r2SCAN meta-GGA run on three-C-backbonded Si dangling bond plus CH3 near the interface between SiO2 and the polar faces of 4H-SiC, 0.8 Å from the SiO2/4H-SiC(0001) Si-face interface (interface 1), on the 4H-SiC side (remark: one site in one model; the site was built around H, so may be tight; a lower structure may be missing; its depth differs with its charge; not checked against measurements) finished: binding energy (positive if bound) relative to a free CH3 radical, charge 0 before and after = 1.58 eV, binding energy (positive if bound) relative to a free CH3 radical (Fermi level at the VBM of 4H-SiC) = 0.31 eV, binding energy (positive if bound) relative to a free CH3 radical (Fermi level at mid-gap of 4H-SiC) = 1.58 eV, binding energy (positive if bound) relative to a free CH3 radical (Fermi level at the CBM of 4H-SiC) = 1.58 eV